With DD-r2SCAN, we obtain for substitutional sulfur on the silicon site in 4H-SiC (on the quasi-cubic site of Si, net spin 1 μB at charge -1 and 0 μB at charge -2) a transition level above valence band (-1/-2) of 3.23 eV and a transition level below conduction band (-1/-2) of 0.27 eV. Calculations on substitutional carbon on the oxygen site in ZrHfO4 [P-1] (an ordered alloy, on the 2i site with 1 Hf + 2 Zr + 1 O neighbours at a mean 2.20 Å) with r2SCAN with HSE06 band edges (remark: an unsure finite-size correction; the host's gap may be too narrow) yield a transition level above valence band (+6/+4) of 2.05 eV, a transition level below conduction band (+6/+4) of 3.33 eV, a transition level above valence band (+4/+3) of 2.30 eV and a transition level below conduction band (+4/+3) of 3.07 eV. With DD-RSH-CAM, we obtain for interstitial argon in rock-salt MgO (remark: the carriers may be the host's own; a lower state may be missing; the host's gap may be too wide; the guest may have taken a host atom's site; this method missed its lab check) a transition level above valence band (+2/0) of 4.58 eV and a transition level below conduction band (+2/0) of 3.94 eV. With DFT (r2SCAN), we obtain for tungsten at a substitutional site in C [Fd-3m] (in its lowest form at each charge) a transition level above valence band (0/-1) of 3.72 eV, a pressure coefficient of the transition level's height above the valence band (0/-1) of 2 meV/GPa and a pressure coefficient of the transition level's depth below the conduction band (0/-1) of 3 meV/GPa. Calculations on substitutional copper on the hafnium site in monoclinic HfO2 [P21/c] (net spin 1 μB at charge -2 and 0 μB at charge -3) with hybrid DFT (HSE06) yield a transition level above valence band (-2/-3) of 4.36 eV and a transition level below conduction band (-2/-3) of 1.36 eV. With HISS, we obtain for a nitrogen antisite on the silicon site in β-Si3N4 [P63/m] (net spin 1 μB at charge +2 and 0 μB at charge +1) (remark: this method missed its lab check) a transition level above valence band (+2/+1) of 0.84 eV and a transition level below conduction band (+2/+1) of 5.79 eV. With rev-vdW-DF2, we obtain for Cl adatom on freestanding monolayer 1T-ZrSe2 (remark: such values missed their lab check) a transition level above valence band (+1/-1) of -0.05 eV, a transition level below conduction band (+1/-1) of 0.50 eV and a transition level relative to the vacuum level (+1/-1) of -5.81 eV. With DFT (r2SCAN), we obtain for interstitial iron in alpha-quartz SiO2 [P3221] (in its lowest form at each charge) (remark: not checked against measurements) a transition level above valence band (+2/+1) of 2.61 eV, a pressure coefficient of the transition level's height above the valence band (+2/+1) of 42 meV/GPa and a pressure coefficient of the transition level's depth below the conduction band (+2/+1) of 51 meV/GPa. Calculations on substitutional lithium on the gallium site in GaInZnO4 [R3m] with DD-RSH-CAM (remark: the carriers may be the host's own; a charge may not be stable; the host's gap may be too wide) yield a transition level above valence band (+2/+1) of 1.14 eV and a transition level below conduction band (+2/+1) of 3.32 eV. With dielectric-dependent range-separated hybrid r2SCAN, we obtain for Zr adsorbed on free-standing single-layer 2H-WS2 (remark: such values missed their lab check) a transition level above valence band (+2/+1) of 0.62 eV, a transition level below conduction band (+2/+1) of 2.30 eV and a transition level relative to the vacuum level (+2/+1) of -5.81 eV. Calculations on substitutional fluorine on the germanium site in zinc-blende GeSi [F-43m] with r2SCAN with HSE06 band edges yield a transition level above valence band (+1/0) of 0.19 eV, a transition level below conduction band (+1/0) of 0.91 eV, a transition level above valence band (0/-1) of 0.59 eV and a transition level below conduction band (0/-1) of 0.51 eV. Calculations on interstitial O in amorphous In-Ga-Zn oxide (In:Ga:Zn = 1:3:6) (at a site where it rests at charge 0 as a peroxide ion, with O bonded to Ga at 1.95 Å, Zn at 2.00 Å, Zn at 2.23 Å, and O bonded to In at 2.31 Å, In at 2.36 Å) with hybrid DFT (HSE06) (remark: a learned potential made the glass; not checked against measurements, and a related check on crystals missed; one site in one model; includes a lasting rearrangement of the glass) yield a transition level above valence band (0/-2) of 1.38 eV. With r2SCAN+rVV10, we obtain for substitutional defect Ti_Zr in an unsupported 1T-ZrS2 sheet one monolayer thick (remark: such values missed their lab check) a transition level above valence band (+2/0) of -0.29 eV, a transition level below conduction band (+2/0) of 1.82 eV, a transition level relative to the vacuum level (+2/0) of -7.09 eV, a transition level above valence band (0/-1) of 1.54 eV, a transition level below conduction band (0/-1) of -0.01 eV and a transition level relative to the vacuum level (0/-1) of -5.25 eV. Calculations on interstitial chlorine in baddeleyite (ZrO2) with r2SCAN with HSE06 band edges (remark: a lower state may be missing; an unsure finite-size correction; the host's gap may be too narrow) yield a transition level above valence band (+3/+1) of 1.36 eV and a transition level below conduction band (+3/+1) of 3.85 eV. With rev-vdW-DF2, we obtain for Se_Sn substitutional impurity in free-standing monolayer SnSe with a puckered honeycomb lattice (remark: one charge is never the lowest in HSE06 (negative U); its spin or shape changed in this method; such values missed their lab check) a transition level above valence band (+2/+1) of -0.34 eV, a transition level below conduction band (+2/+1) of 1.35 eV and a transition level relative to the vacuum level (+2/+1) of -4.88 eV. Calculations on Os substitutional at the W site of freestanding single-layer 2H-WSe2 with dielectric-dependent range-separated hybrid r2SCAN (remark: such values missed their lab check) yield a transition level above valence band (0/-1) of 2.22 eV, a transition level below conduction band (0/-1) of 0.36 eV and a transition level relative to the vacuum level (0/-1) of -3.55 eV.